Computed values

SevenNet-0 (machine-learned potential) predicts that ordered AgSn0.5Ge0.5Cl3 (R3) has a frequency of the lowest Γ-point optical mode (negative values denote imaginary frequencies) of 17.01 cm⁻¹.

PBEsol+D3(BJ) predicts that Ba1 Ca2 Sr1 Zn1 (P4/mmm) has a cell volume per atom of 40.3 Å^3/atom.

r2SCAN predicts that AgAuI2 (C2/m) has a theoretical energy gap of 2.53 eV.

EAM (force field) gives Fe2Pt3 (I4/mmm) (on the lattice of Fe2Ni3) a frequency of the lowest Γ-point optical mode (negative values denote imaginary frequencies) of 83.48 cm⁻¹.

HSE12s predicts that ordered Zr0.5Ti1.5BS (P3m1) has a cell volume per atom of 13.8 Å^3/atom.

r2SCAN predicts that In1 Na1 Se2 (P-3m1) ((0001)-plane biaxial strain: -2%) (remark: without LO-TO splitting) has a maximum zone-center phonon frequency (no LO-TO splitting) of 221 cm⁻¹.

HISS gives Cd2HgMgTe4 (Pmm2) an average electron effective mass of 0.12 m_e.

r2SCANh predicts that F2 La1 O2 Y1 (P4mm) (remark: doubtful: it includes the strain energy of another functional's geometry) has a formation energy referenced to the P4/nmm phases of YOF and LaOF of 28.99 meV atom⁻¹.

HSE06 predicts that AgCuGa2Se2Te2 (C2) has a theoretical energy gap of 1.18 eV.

optB88-vdW gives C3 Cd2 N6 Zn1 (C2/m) ((010)-plane biaxial strain: +1%) a strain-induced change in total energy of 1.617 meV atom⁻¹ and an average in-plane stress (σ_xx + σ_yy)/2 (tensile > 0) of 2.038 GPa.

MS1 predicts that C6 Hf2 Mo1 Ta3 (P-3m1) has an electronic density of states near the Fermi level (within about 0.4 eV) of 0.316 states/eV per atom.

PBEsol predicts that C1 Zr3 (R-3c) has a frequency of the lowest Γ-point optical mode (negative values denote imaginary frequencies) of 92.53 cm⁻¹, a ρ_ph(300 K) in the ab plane of 84.96 μΩ cm, a phonon resistivity ρ_ph parallel to c at T = 300 K of 67.12 μΩ cm, an electron-phonon coupling parameter of 0.763 and a 300 K electron mean free path of 2.327 nm.

B1WC predicts that Ba2ZrGeO6 (P4/mmm) has a theoretical energy gap of 3.28 eV.

HSE06 predicts that S2 Sn1 Sr1 (Cm) has a volumetric mass density of 4.181 g/cc, an average nearest-neighbor distance of 2.714 Å, an a-axis lattice constant of 6.001 Å, a length of lattice vector b of 5.948 Å, a c-axis length of 6.022 Å and a lattice parameter β (conventional cell) of 91.73 °.

HSE06 predicts that Au3 Si1 Sr2 (R-3m) has a cell volume per atom of 22.2 Å^3/atom.

PET-MAD-S 1.6 (machine-learned potential) gives ordered K0.25Rb0.75AgSe (I4mm) a polycrystalline transverse sound velocity of 1.591 km s⁻¹ and a Debye temperature derived from elastic moduli of 174.5 K.